Simulation summary

1. AlCuTi2 in Pmmm, No. 47, (001) in-plane biaxial strain of +3%: DFT-r2SCAN cell volume per atom 16 Å^3/atom
2. In4AuCo2Ti4 in P2/m, No. 10: DFT-PBEsol mean density of states in a window of roughly ±0.4 eV centred on E_F 0.721 states/eV per atom
3. Al7NiPt2Ru4 in C2/m, No. 12: HISS mean density of states in a window of roughly ±0.4 eV centred on E_F 0.102 states/eV per atom
4. Y3ScIn4O12 in Pm: DFT-PBEsol cell volume per atom 13 Å^3/atom
5. Rh7Ti in Fm-3m, No. 225: MS-B86bl (remark: doubtful: the k-mesh, or the interpolation on it, may be too coarse) mean density of states in a window of roughly ±0.2 eV centred on E_F 0.818 states/eV per atom
6. SrNb2O6 in P-31m, -2.4% biaxial strain in the (0001) plane, other dimensions held: mBJ (remark: doubtful) directionally averaged hole effective mass (harmonic mean) 1.516 m0
7. BiAl3Te2 in I4/mmm, No. 139, constrained to the In3BiTe2 lattice: DFT-HSE06 calculated band-gap energy 0.0 eV
8. In8Co in P-62m, No. 189, (0001) in-plane biaxial strain of -0.75%: MS-B86bl mean density of states in a window of roughly ±0.2 eV centred on E_F 0.453 states/eV per atom
9. Co4SiGe in Pmc2_1, No. 26: PET-OMat-S (machine-learned potential) formation enthalpy -0.3 eV per atom
10. SnY3Mg2 in P-3m1, No. 164, (0001) in-plane biaxial strain of +1.2%: rSCAN calculated band-gap energy 0.0 eV
11. KRbBrI in P4/mmm, No. 123, (110) in-plane biaxial strain of -1.6%: DFT-PBEsol lowest q = 0 optical phonon frequency ν_opt (minus sign if imaginary) 24.91 cm-1, mean high-frequency relative permittivity 2.792, isotropically averaged refractive index n(λ → ∞) 1.671
12. Al4V5 in I4/mmm, No. 139, (110) in-plane biaxial strain of -0.5%: DFT-r2SCAN unit-cell parameter a 8.667 Å, c-axis lattice parameter 3.359 Å, density ρ 4.774 g/cm³, avg. NN distance r_NN 2.585 Å, minimum distance from V to its nearest neighbors 2.555 Å, d_max from V to its first coordination shell 2.970 Å
13. MoZrSnS6 in P3m1, No. 156: DFT (LDA) mean density of states in a window of roughly ±0.2 eV centred on E_F 0.239 states/eV per atom
14. Mn2Ta5 in I4/mmm: DFT-r2SCAN density ρ 14.14 g/cm³, avg. NN distance r_NN 2.791 Å, unit-cell parameter a 3.282 Å, c-axis lattice parameter 22.12 Å, average Mn-site bond length (13 nearest neighbors) 2.909 Å
15. Li4Eu4GaSn3 in P63mc: PBE+U unit-cell parameter a 9.823 Å, c-axis lattice parameter 7.812 Å
16. In2CuCoNi2 in P3m1, No. 156, (0001) in-plane biaxial strain of +3%, no out-of-plane cell relaxation: SevenNet-l3i5 (machine-learned potential) E_strained − E_unstrained 23.31 meV per atom, direction-averaged in-plane stress σ_ip (positive for tension) 8.183 GPa